1. monoclinic ordered RbK0.5Na0.5PtC2 (Cm): PET-OMAD-S (machine-learned potential) Debye temperature ΘD from the average sound velocity 224.3 K
2. marcasite iron disulfide (Pnnm): DFT-r2SCAN Debye temperature ΘD from the average sound velocity 722.7 K [experiment: FeS2 (Pa-3): Debye temperature 630 K (representative value)]
3. trigonal La5YO9 (P31m): DFT-PBEsol Debye temperature ΘD from the average sound velocity 344.1 K
4. trigonal ordered RbLaS0.5Se1.5 (P3m1): DFT-PBEsol Debye temperature ΘD from the average sound velocity 215.8 K
5. monoclinic Ag2Sb (C2/c): DFT-r2SCAN Debye temperature ΘD from the average sound velocity 98.96 K
6. SrNiSi2 (R-3m): DFT-PBEsol Debye temperature ΘD from the average sound velocity 422.5 K
7. orthorhombic ordered AlP0.25As0.75 (Pmm2): GFN1-xTB (tight binding) Debye temperature ΘD from the average sound velocity 352.8 K
8. orthorhombic Cu2CdSiSe2Te2 (Fmm2): DFT-PBEsol Debye temperature ΘD from the average sound velocity 232.8 K